DFT results

Q: What does transition-state theory on optB88-vdW//r²SCAN+rVV10 give for the reaction BuSH → C4H9S* + H* (by C-H scission; BuSH = butanethiol) on pristine (100) surface of TiC (1.21 nm² supercell, gas pressure 10 Pa) (remark: r2SCAN+rVV10 missed its lab check on sticking probabilities; with estimated vibrations)?
A: The log10 of the first-order rate constant for reaction of the adsorbed species, in s⁻¹, at 250 °C is 1.5.

Task: estimate the optB88-vdW//rev-vdW-DF2 result for atomic Cl adsorbed on Si-terminated tetragonal MoSi2(112) precovered with 3.2 CH per nm² (surface cell area 1.24 nm²) (remark: the same calculation in rev-vdW-DF2 missed its lab check on clean surfaces).
Answer: energy of adsorption (negative = exothermic) -4.00 eV and adsorption energy relative to that on the clean surface (positive = destabilized) -0.23 eV

Task: estimate the PBE0-D3(BJ) result for the gas-phase reaction V(NtBu)H3 → V(NtBu)H2 + H (remark: not checked against measurements).
Answer: bond dissociation energy at 298 K (as an enthalpy) 212.5 kJ/mol and ΔS of reaction at T = 298 K and p = 1 bar 127 J/(mol K)

Q: What does r²SCAN-D4//ωB97X-D3(BJ) give for the gas-phase addition MoOCl4 + CH3OH → Mo(CH3O)(OH)Cl4 (remark: not checked against measurements)?
A: The ΔH_r(T = 298 K) is -15.5 kJ/mol.

Q: What does rev-vdW-DF2//r²SCAN+rVV10 give for tetraisopropoxohafnium adsorbed on a full inhibitor layer of (dimethylamino)trimethylsilane (bound by SiMe3(NMe2) + H* → SiC3H9* + C2H7N; 2.8 per nm²) on a-SiO2 with an OH site density of 4.1 sites/nm² (1.45 nm² supercell) (remark: not checked against measurements; one patch of a glass that a learned potential made; the slab has a lower form)?
A: The molecular ΔE_ads (negative for binding) is -0.77 eV.

Q: What does r2SCAN give for the 13 O atoms (those within 4 Å of the defect) at an O vacancy holding one H (charge -1; as H on metal; the missing O was bonded to 1 In, 1 Ga and 2 Zn; nearest metals In at 1.9 Å, Ga at 1.9 Å, Zn at 2.4 Å, Zn at 2.4 Å and Zn at 3.4 Å) in In-Ga-Zn oxide (amorphous, 2:1:3 metal atomic ratio) (remark: not checked against measurements; a learned potential made the glass; it may ionize in a larger cell; metals trap two of the electrons, and in HSE06 such forms are almost never as stable as charge +1; without the cell's charged background, about 0.2 eV higher per unit of positive charge)?
A: The initial-state ⟨E_B(defect) − E_B(no defect)⟩ for the O 1s level of the same atoms is -0.10 eV.

Task: estimate the r²SCAN-D4//ωB97X-D3(BJ) result for the gas-phase dissociation WSCl → WS + Cl (remark: not checked against measurements; a ground state's spin is unsure).
Answer: bond dissociation energy D_0 5.17 eV

Q: What does ωB97X-D3(BJ) give for gaseous HfCp2F2⁺ (doublet, cation of: bis(cyclopentadienyl)difluorohafnium)?
A: The Hirshfeld charge on Hf is 0.69 e, the least positive Hirshfeld charge on one cyclopentadienyl ligand is 0.31 e, the most positive Hirshfeld charge on one cyclopentadienyl ligand is 0.52 e, the Hirshfeld (stockholder) charge of each F atom is -0.26 e, the spin population (Hirshfeld) of the hafnium atom is 0.03 and the lowest Hirshfeld spin population on one cyclopentadienyl ligand is 0.27.

Task: estimate the RPBE on r²SCAN geometries result for Pd on Ta's site at the coherent twin boundary on (112) in Ta (Im-3m) (after sliding sideways from the ideal structure) (remark: not checked against measurements).
Answer: segregation energy at the site closest to the fault plane (negative = bound) 0.035 eV

Task: estimate the PBE0-D3(BJ)//ωB97X-D3(BJ) result for the reactant complex of the gas-phase protolysis AlCl3 + H2O2 → Al(OOH)Cl2 + HCl (singlet) (remark: not checked against measurements).
Answer: ΔH_298 with respect to the isolated reactants -103.2 kJ/mol

Task: estimate the PBE0-D3(BJ) on r²SCAN+rVV10 geometries result for the reaction Si-O + HCl → Si-Cl + H-O of one molecule with one Si-O bond in fluorine-doped silicate glass (SiOF) with 7 at% F (Si36F8O68 supercell) (breaking one 1.62 Å bond, chosen for its low saddle-point energy, between an attacked Si with 4 O ligands and a leaving O linking 2 Si at an angle of 131°) (remark: the same calculation in r2SCAN+rVV10 missed its lab check on reaction energies; the glass is a bond-switching model).
Answer: reaction energy ΔE referenced to the isolated molecule and the bare glass, negative if favorable 0.73 eV

Q: What does LAK on r²SCAN geometries give for an O atom (bonded to 2 Ga and 1 Zn at 1.81 to 1.99 Å) in amorphous In-Ga-Zn oxide (In:Ga:Zn = 1:4:1) (defect-free, quenched sample 1) (remark: such values missed their lab check; a learned potential made the glass)?
A: The ¹⁷O quadrupole coupling constant (C_Q) is 4.67 MHz.

Task: estimate the r²SCAN+rVV10 result for the band of the symmetric Si-C stretch of CH3 bonded to Si (one mode per cell) at the reacting site after the step O-H* + SiMe3(NMe2) → O-SiMe3* + HNMe2 on Ge(100)-(2×1), with one OH and one H on each dimer, and every OH on the same side of the row (1.3 nm² cell) (remark: the product may have lower forms).
Answer: mean bond distance of the stretching bonds 1.863 angstrom, interatomic force constant along the bond axis, from the Cartesian Hessian 15.0 eV/Å² and fraction of the band's vibrational character from the assigned motion 72 %

Task: estimate the rev-vdW-DF2 result for SiCl3OC(CH3)(CHC(CH3)(O))(a) fragmentation to acac(a) + SiCl3(a) on (111)-oriented NiSi2 with a terminating layer of Si (acac: acetylacetonate) (remark: this method missed its lab check; only an estimate, as no saddle converged).
Answer: TS energy vs. gas-phase reactant -0.47 eV

Task: estimate the r2SCAN result for Ge_{Si}–P_{Si} in beta-Si3N4 (charge -1, atom: Ge with 4 N at 1.82 to 1.86 Å, part of the defect).
Answer: ground-state q_Bader(Ge) 2.19 e

Task: estimate the PBEsol (partly with r²SCAN force constants) + T-matrix and Boltzmann transport result for Si on In's site in ZnInGaO4 (R3m) (ordered model, charge +1, no free-carrier scattering, 1e20 defects/cm³) (remark: the same calculation in r2SCAN missed its lab check on dopants that give free carriers; the defect's scattering is probably a little low; the real, disordered material conducts heat much less well).
Answer: ⟨τ_ph-def⁻¹⟩ at 0.5 THz 0.018 ns⁻¹, ⟨τ_ph-def⁻¹⟩ at 1 THz 0.28 ns⁻¹, ⟨τ_ph-def⁻¹⟩ at 1.5 THz 1.6 ns⁻¹, ⟨τ_ph-def⁻¹⟩ at 2 THz 3.5 ns⁻¹, ⟨τ_ph-def⁻¹⟩ at 3 THz 27 ns⁻¹ and ⟨τ_ph-def⁻¹⟩ at 4 THz 81 ns⁻¹

Q: What does ωB97M-V//ωB97X-D3(BJ) give for gaseous Si(NsBu2) (name: (di-sec-butylamido)silicon)?
A: The Si 3p component of the MO emptied upon vertical ionization is 92 % and the hole-orbital RMS radius (vertical ionisation) is 1.8 angstrom.

Task: estimate the r2SCAN result for N_{O}–N_{O} in monoclinic HfO2 (charge +1, at a 3-fold site of O, C1 symmetry, local vibrational mode: the only one, mainly a stretch of N-N) (remark: its lab check passed, but had no case like this).
Answer: harm. freq. 1106 cm-1 and harmonic wavenumber ν̃ with both of the defect's nitrogen-14 atoms replaced by nitrogen-15 1069 cm-1

Q: What does transition-state theory on optB88-vdW//r²SCAN+rVV10 give for the reaction [C4H7O]* + Mo(NtBu)2(NMe2)2 → NMe2* + [C4H7O]Mo(NtBu)2(NMe2)* (Mo(NtBu)2(NMe2)2 = bis(tert-butylimido)bis(dimethylamido)molybdenum) at a full inhibitor layer of butanal (bound by butanal → C4H7O* + ½ H2; 5.9 per nm²), less one molecule per cell, on bare Mo(110) surface (1.54 nm² supercell, gas pressure 10 Pa) (remark: not checked against measurements; from a constrained structure, not a true saddle; with estimated vibrations)?
A: The log10 of the first-order rate constant for reaction of the adsorbed species, in s⁻¹, at 250 °C is -42.4.

Q: What does r2SCAN give for an O atom (bonded to 3 In; 3.85 Å from the defect) at interstitial H (charge -1; as a hydroxyl; nearest metals Ga at 2.5 Å, In at 2.6 Å, Ga at 2.8 Å, In at 3.2 Å and In at 3.3 Å) in In-Ga-O in the amorphous phase (In:Ga at. ratio 1:1) (remark: such values missed their lab check; a learned potential made the glass; metals trap two of the electrons, and in HSE06 such forms are almost never as stable as charge +1)?
A: The ¹⁷O quadrupole coupling constant (C_Q) is 4.63 MHz and the quadrupole asymmetry parameter η is 0.66.

Q: What does PBEsol + Boltzmann transport with a constant mean free path give for AuGa2 (Fm-3m) (r2SCAN-relaxed structure) (remark: not checked against measurements)?
A: The transverse orbital magnetoresistance Δρ/ρ at Bλ = 100 T nm (averaged over three axes) is 0.73 %, the transverse orbital magnetoresistance Δρ/ρ at Bλ = 1000 T nm (averaged over three axes) is 26 %, the longitudinal orbital magnetoresistance Δρ/ρ at Bℓ = 100 T nm, averaged over three axes is 0.51 % and the longitudinal orbital magnetoresistance Δρ/ρ at Bℓ = 1000 T nm, averaged over three axes is 16 %.

Q: What does RPBE give for S substituting for Si at the metastable form of the coincidence interface of tetragonal MoSi2(110) with O-terminated α-quartz SiO2(0001) (1 solute per 1.59 nm², 9:7 surface unit cell match, twist angle 19°, SiO2 strain 4.4% and 4%) (remark: not checked against measurements; an idealized interface, with no sites tried inside the SiO2; the partner has distorted; the clean interface may be only metastable)?
A: The segregation energy at the most stable site, relative to a substitutional site in bulk MoSi2 (negative = favorable segregation) is -2.47 eV.

Q: What does rev-vdW-DF2 give for substitutional Al at the Si site 2.5 Å below the Ni/Si-terminated NiSi(111) surface (b < a < c setting) (remark: this method missed its lab check on pure metals)?
A: The Al_Si defect formation energy with chemical potentials from solid Al and solid Si is -0.05 eV and the energy change on moving the impurity to this site from an equivalent site 4.9 Å below the surface is 0.05 eV.

Task: estimate the PBE0-D3(BJ)//ωB97X-D3(BJ) result for the reactant complex of the gas-phase reaction Si(CH3)2(N(CH3)2)2 + Si(OH)(OSiH3)3 → Si(OH)(CH3)2(N(CH3)2) + Si(OSiH3)3(N(CH3)2) (singlet; second reactant: a molecular model of a lone silanol; surface modeled: silica) (remark: not checked against measurements).
Answer: ΔH_298 with respect to the isolated reactants -53.9 kJ/mol

Q: What does r²SCAN with HSE06 band edges + a hydrogenic model with r²SCAN's band mass give for the point defect Cl_{O} in β-Ga2O3 (C2/m) (at the 4i position with 3 Ga nearest neighbours at 1.91 Å on average) (remark: the host's gap may be too narrow; this method missed its lab check)?
A: The (+/0) charge transition level above the VBM is 4.17 eV and the (+/0) charge transition level below the CBM is 0.03 eV.

Q: What does a mean-field microkinetic model on optB88-vdW//rev-vdW-DF2 (worse than guessing on published processes) give for thermal ALD, film: Al3Sc, starting surface: Al3Sc(111), mixed Al/Sc termination, pulse sequence: ScI3, Al(CH3)2Cl, H2 (doses: 10 Pa for 2 s then 100 Pa for 10 s then 100 Pa for 10 s, with 5 s purges) (remark: this model missed its lab check; saturation is unsure, as dense layers rebuild the surface; growth, off the film's composition, with solid C favoured; the amount may depend on the film's assumed reach; the co-reactant alone keeps depositing its own metal)?
A: The net growth per cycle (GPC) of Al at 400 °C is 28 atoms/nm² and the net growth per cycle (GPC) of Sc at 400 °C is 2.0 atoms/nm².

Task: estimate the r²SCAN+rVV10 result for rock salt AlN with Zn on 16.7% of the cation sites and V on 8.33% of the cation sites (stress-free, one quasi-random Al36Zn8V4N48 cell).
Answer: effective coordination number (ECN) of Al 5.8, average bond length of Al 2.026 angstrom, effective coordination number (ECN) of V 4.6, average bond length of V 1.923 angstrom, effective coordination number (ECN) of Zn 5.8 and average bond length of Zn 2.129 angstrom

Task: estimate the optB88-vdW//rev-vdW-DF2 result for RuCl adsorbed on C-precovered (5.6 nm⁻²) Al-terminated RuAl(100) (surface cell area 1.07 nm²) (remark: the same calculation in rev-vdW-DF2 missed its lab check on clean surfaces; the surface itself rearranges; the layer rearranges into a higher form than its reference, and a lower one may exist).
Answer: formation energy relative to Ru(s), HCl(g) and H2(g) -1.32 eV and adsorption energy relative to that on the clean surface (positive = destabilized) -0.65 eV

Q: What does B2GP-PLYP-D3(BJ)//ωB97X-D3(BJ) give for the loss of F⁻ from ReOF5 on gas-phase electron attachment to leave neutral ReOF4 (remark: not checked against measurements)?
A: The minimum energy thermochemically required for the reaction at 0 K is -0.46 eV.

Task: estimate the RPBE on rescaled rev-vdW-DF2 geometries result for interstitial H in the subsurface of Si-terminated TaSi2(10-12) (1.0 hydrogen atoms per nm², in the most stable of the sites lying up to 2.15 Å under the surface) (remark: the same calculation in rev-vdW-DF2 missed its lab check on pure metals).
Answer: absorption energy per H atom with respect to H2 gas (negative when exothermic) 0.69 eV and relative energy (on-surface hydrogen taken as zero) 0.90 eV

Q: What does r²SCAN+rVV10 on rescaled rev-vdW-DF2 geometries give for Ni-terminated δ-Ni2Si(100) with Hf substituted for one Ni atom 0.7 Å below the surface (b < a < c setting) (remark: the same calculation in rev-vdW-DF2 missed its lab check on pure metals; reference state: a whole plane shifted sideways, so it may depend on the slab's size)?
A: The energy change on moving the impurity to this site from an equivalent site 3.8 Å below the surface is -0.58 eV.

Task: estimate the transition-state theory on HSE06-D3(BJ)//r²SCAN+rVV10 (no better than guessing on published processes) result for the initial uptake of AsH3 with no inhibitor on bare Si(100), with buckled dimers (p(2×2)) versus amorphous Si2N2O with 1.7 NH2, 3.4 OH and 3.4 NH per nm² (precursor partial pressure 10 Pa) (remark: r2SCAN+rVV10 missed its lab check on sticking probabilities; first steps on ideal surfaces, not a film's selectivity; one patch of a glass that a learned potential made; the slab has a lower form; this approach missed its lab check on selectivity).
Answer: base-10 logarithm of the relative uptake rate on bare silicon versus Si2N2O at 400 °C 15.4